- Zn<sub>2</sub>SiO<sub>4</sub>(010) slab (Pbam, orthorhombic), film thickness 4.7 Å: r2SCAN ionization energy 5.25 eV
- AlGaO<sub>3</sub>, thin (100)-oriented layer, ca. 12 Å thick, in the ordered crystal's own setting: r2SCAN ionization energy 7.17 eV
- rock-salt CsCl(001) slab, film thickness 13.8 Å: PBEsol ionization energy 5.82 eV; vs lab value: CsCl (Pm-3m): ionisation energy = 7.71 eV (photoelectric threshold)
- AuRb(110) slab (Pm-3m, cubic), film thickness 14.8 Å: PBE ionization energy 3.57 eV
- PbSnTe2 (P4/mmm), (110) surface, 16.2 Å film: HSE06@PBE ionization energy 4.33 eV
- ordered Mg<sub>0.5</sub>Zn<sub>0.5</sub>O(11-20) slab (R3m, rhombohedral), film thickness 8.1 Å: r2SCAN ionization energy 5.67 eV
- GaBP<sub>2</sub>(11-20) slab (P3m1, trigonal), film thickness 7.0 Å: HSE06 ionization energy 5.56 eV
- tetradymite-type Sb2SeTe2 (R-3m), sheet, 3 layers: PBEsol+D3(BJ) ionization energy 4.73 eV